Formula	Space group	Functional	Centre of the filled O p states [eV]
TaBaO3	Pm-3m	DFT-r2SCAN	-6.42
Nb7Al2O11	P-3m1	DFT-r2SCAN	-6.40
Rh2Ra7O11	I4/mmm	DFT-PBEsol	-2.38